First-principles data

(11-20)-oriented ordered Na0.75Li0.25S surface (P-6m2), d_slab = 10.8 Å
functional: DFT (PBE)
electron affinity: 3.03 eV

zinc-blende SnC (F-43m), (110) surface, 7.1 Å film, hydrogen-capped
functional: PBE+D3
remark: doubtful: it includes the strain energy of another functional's geometry
surface energy relative to the bulk and H2 molecules: -0.107 J/m²

zinc-blende SiGe (F-43m), (110) surface, 5.9 Å film, hydrogen-capped
functional: HSE06@PBE
calculated smallest direct gap: 2.165 eV

Ga6Te2Se3S, sheet
functional: DFT (PBE)
energy of mixing from Ga3TeSe2 and Ga3TeS2 as such sheets: 0.784 meV/atom

YScN2, (100) film, approx. thickness: 8 Å, orientation: {110} (parent cubic basis), substitution: In for outermost Y
functional: DFT (PBEsol)
work function: 4.33 eV

ordered Sn0.75Ge0.25F2 (C2)
functional: DFT (PBEsol)
volume: 16.9 Å³ per atom

rhombohedral GeTe, neutral Te-on-Ge antisite, 32-atom supercell at -1.6% equibiaxial strain parallel to (0001), Te-rich growth conditions
functional: PET-OMAD-S (machine-learned potential)
defect formation energy: 0.40 eV

Sr2SnZrO6 (I4/m)
functional: DFT (PBE)
remark: doubtful: it includes the strain energy of another functional's geometry
energy of formation: -2.79 eV per atom

ScZrGa2Ge2 (Amm2)
functional: DFT (r2SCAN)
density of states within about 0.2 eV of the Fermi level: 0.366 states/eV per atom

ordered GaTe0.25Se0.25S0.5 (P3m1), Sb substituting for Te, substitution level 1/4
functional: PBE+D3(BJ)
substitution energy: 0.88 eV

Nb2CN (Pm), Ta substituting for Nb (site 5 of 8), substitution level 1/16
functional: DFT (r2SCAN)
remark: doubtful: the cells may differ in a second way, such as a distortion that only some of them made, so their differences needn't come from the stated change
lattice constant a: 6.314 Å
lattice constant b: 3.144 Å
lattice constant c: 8.901 Å
mean distance from the doped site to its 6 nearest neighbours: 2.206 Å

HfTaNb2C4 (P4mm)
functional: rVV10
density of states within about 0.4 eV of the Fermi level: 0.318 states/eV per atom